First-principles data

According to LDA, MgSn2ZnO4 (P4mm) (remark: doubtful: it includes the strain energy of another functional's geometry) has a formation energy per atom of -1.5 eV/atom.
According to MACE-MPA-0 (machine-learned potential), monoclinic In2Al2P3As (Pm, no. 6) has a formation energy per atom of -0.4 eV/atom.
At the rev-vdW-DF2 level, AlBSb2 (C2/m) shows a formation energy per atom of 0.3 eV/atom.
According to RPBE, monoclinic Ti2RuNiSi2 (P21/m, no. 11) (remark: doubtful: it includes the strain energy of another functional's geometry) has a formation energy per atom of -0.8 eV/atom.
According to PBEsol, TiSi2C3 (P3m1) has a formation energy per atom of -0.1 eV/atom.
At the PBEsol level, rhombohedral MgGeSSe (R3m, no. 160) shows a formation energy per atom of -0.8 eV/atom.
At the LDA level, hexagonal Ta2W3N5 (P-6m2, no. 187) (remark: doubtful: it includes the strain energy of another functional's geometry) shows a formation energy per atom of -0.9 eV/atom.
At the PBE level, hexagonal Cu2In2O5 (P63/mmc, no. 194) shows a formation energy per atom of -0.9 eV/atom.
At the MACE-MPA-0+D3(BJ) (machine-learned potential) level, monoclinic MgCdSn2O4 (Pm, no. 6) shows a formation energy per atom of -1.6 eV/atom.
At the r2SCAN level, tetragonal Sr4Hf3O10 (I4/mmm, no. 139) shows a formation energy per atom of -3.5 eV/atom.
At the PBE+D2 level, NaLiNb2Se6 (R3) (remark: doubtful: it includes the strain energy of another functional's geometry) shows a formation energy per atom of -0.7 eV/atom.
According to PBE+U, orthorhombic SrCrSi2O7 (Cmcm, no. 63) has a formation energy per atom of -2.9 eV/atom.
At the vdW-DF-cx level, orthorhombic Zr3Ta3Sn4 (Amm2, no. 38) (remark: doubtful: it includes the strain energy of another functional's geometry) shows a formation energy per atom of -0.1 eV/atom.
According to MACE-MPA-0 (machine-learned potential), Ni2In-type Co2Ge has a formation energy per atom of -0.1 eV/atom.
According to WC, monoclinic BaLaSi4 (P2/m, no. 10) has a formation energy per atom of -0.6 eV/atom.
At the PW91 level, trigonal ZrMoN2 (P-3m1, no. 164) (remark: doubtful: it includes the strain energy of another functional's geometry) shows a formation energy per atom of -0.9 eV/atom.
According to MACE-MPA-0 (machine-learned potential), GeTiO4 (P-421m) has a formation energy per atom of -2.5 eV/atom.
According to SevenNet-l3i5 (machine-learned potential), tetragonal MgSnO2 (P4/nmm, no. 129) (remark: doubtful: it includes the strain energy of another functional's geometry) has a formation energy per atom of -1.8 eV/atom.
According to BLYP, tetragonal Sr2TiSnO6 (P4/mmm, no. 123) (remark: doubtful: it includes the strain energy of another functional's geometry) has a formation energy per atom of -2.7 eV/atom.
According to PBEsol, tetragonal Sr2SnZrO6 (I4/m, no. 87) has a formation energy per atom of -2.9 eV/atom.
According to MACE-MPA-0 (machine-learned potential), CdZn3Se4 (Amm2) has a formation energy per atom of -0.7 eV/atom.
According to r2SCAN+D3(BJ), hexagonal NdAuPb (P63mc, no. 186) (remark: doubtful: it includes the strain energy of another functional's geometry) has a formation energy per atom of -0.7 eV/atom.
At the PBE level, LuMn6Sn4Ge2 (P6/mmm) shows a formation energy per atom of -0.2 eV/atom.
At the PET-MAD-S 1.6 (machine-learned potential) level, orthorhombic YScAl2N4 (Cmmm, no. 65) shows a formation energy per atom of -1.4 eV/atom.
At the MS2 level, Al3Ge2 (P4/mbm) (remark: doubtful: it includes the strain energy of another functional's geometry) shows a formation energy per atom of 0.1 eV/atom.
At the PBEsol level, tetragonal Ba2HfPbO6 (P4/mmm, no. 123) shows a formation energy per atom of -2.6 eV/atom.
At the PBEsol level, tetragonal Ba2CeCrS6 (P4/mmm, no. 123) shows a formation energy per atom of -1.4 eV/atom.
At the PBE+U level, EuAu3Ge (P4/nmm) shows a formation energy per atom of -0.5 eV/atom.
At the PBE level, TaRuCu2 (P4/mmm) shows a formation energy per atom of 0.0 eV/atom.
According to PBEsol, cubic Zr4C3N (Pm-3m, no. 221) has a formation energy per atom of -1.2 eV/atom.
According to PBE+D3(BJ), trigonal InGa2AlS4 (P3m1, no. 156) has a formation energy per atom of -0.7 eV/atom.
At the PBE level, rhombohedral MgCd3S3Se (R3m, no. 160) shows a formation energy per atom of -0.8 eV/atom.